Computed values

AM05 run on Sc4TiO4Se4 in C2/m, (110) surface, 10.1 Å film (remark: doubtful: it includes the strain energy of another functional's geometry) finished: specific surface energy = 0.75 J/m^2
PET-OMat-S (machine-learned potential) run on (100) Ag2GeS3 surface in No. 44, 7.6 Å thick film finished: specific surface energy = 0.17 J/m^2
r2SCAN+D3(BJ)-ATM run on (11-20) Zr3VIn2C2 surface in No. 156, 8.1 Å thick film (remark: doubtful: it includes the strain energy of another functional's geometry) finished: specific surface energy = 2.15 J/m^2
DFT-PBEsol run on (110) HfMoO4 surface in No. 141, 3.5 Å thick film finished: specific surface energy = 1.10 J/m^2
DFT (LDA) run on (110) VMn5Ga4 surface in No. 123, 6.0 Å thick film (remark: doubtful: it includes the strain energy of another functional's geometry) finished: specific surface energy = 2.22 J/m^2
r2SCAN+rVV10 run on (010) Ta4Pd surface in No. 69, 9.0 Å thick film (remark: doubtful: it includes the strain energy of another functional's geometry) finished: specific surface energy = 2.67 J/m^2
EAM (force field) run on (111) L12 Fe3Ni surface in No. 221, 4.0 Å thick film finished: specific surface energy = 1.61 J/m^2
hybrid DFT (HSE06) run on Ca2Pb (dicalcium plumbide) in No. 62, (100) surface, 14.7 Å thick film (remark: doubtful: it includes the strain energy of another functional's geometry) finished: specific surface energy = 0.59 J/m^2
DFT-PBEsol run on (11-20) CoRhF6 surface in No. 148, 9.9 Å thick film finished: specific surface energy = 0.82 J/m^2
SevenNet-0 (machine-learned potential) run on (11-20) Y2CS surface in No. 194, 7.3 Å thick film finished: specific surface energy = 1.31 J/m^2
vdW-DF3-opt2 run on (100) wurtzite-derived Mg2SbN3 surface, 10.3 Å thick film (remark: doubtful: it includes the strain energy of another functional's geometry) finished: specific surface energy = 1.45 J/m^2
DFT (LDA) run on (10-10) Ru2IrO6 surface in No. 164, 11.9 Å thick film (remark: doubtful: it includes the strain energy of another functional's geometry) finished: specific surface energy = 2.08 J/m^2